Task: estimate the r²SCAN+U result for VSnMg$_{2}$O$_{6}$ (P1, #1).
Answer: vibrational contribution to the free energy at 50 K 73 meV/atom, vibrational contribution to the free energy at 100 K 72 meV/atom, vibrational contribution to the free energy at 200 K 66 meV/atom, vibrational contribution to the free energy at 298 K 53 meV/atom, vibrational contribution to the free energy at 600 K -20 meV/atom and vibrational contribution to the free energy at 1000 K -173 meV/atom

Task: estimate the r²SCAN result for BaPt2P3 (P21/c).
Answer: vibrational contribution to the free energy at 50 K 40 meV/atom, vibrational contribution to the free energy at 100 K 35 meV/atom, vibrational contribution to the free energy at 200 K 16 meV/atom, vibrational contribution to the free energy at 298 K -13 meV/atom, vibrational contribution to the free energy at 600 K -142 meV/atom and vibrational contribution to the free energy at 1000 K -371 meV/atom